With DD-PBE0 on HSE06 geometries, we obtain for Be on Al's site in α-Al2O3 in R-3c (charge 0, spin 1/2, about C1 symmetry, nucleus: Al with 6 O at 1.86 to 2.00 Å, 2.0 Å from the atom with the most spin) a quadrupole coupling eQVzz/h of ²⁷Al of 4.28 MHz and a net spin on the atom (in its Voronoi cell) of -0.006 electrons.